First-principles data

| Compound | Case | Functional | Remark | ¹¹⁵In isotropic hyperfine constant [MHz] | Anisotropic ¹¹⁵In hyperfine interaction constant b (A∥ = a + 2b) [MHz] |
|---|---|---|---|---|---|
| InP | complex of a P-site vacancy and a C dopant on a P site, charge +1, spin 1/2, about Cs symmetry, nucleus: In with 4 P at 2.55 to 2.59 Å, 4.11 Å from the atom with the most spin, mean of 2 alike | r²SCAN on HSE06 geometries | this charge is never the stable one; the isotropic part lacks core polarization; in a test radical the isotropic part was over 25% off the all-electron value | 54.5 | 3.73 |
| c-In2O3 | Au dopant on an In site, charge +1, spin 1/2, on the In site with 6 O at a mean 2.18 Å, about Ci symmetry, nucleus: In with 6 O at 2.12 to 2.27 Å, 3.35 Å from the atom with the most spin, mean of 2 alike | DD-PBE0 on HSE06 geometries | this charge is never the stable one; the isotropic part lacks core polarization | -10.6 | 0.10 |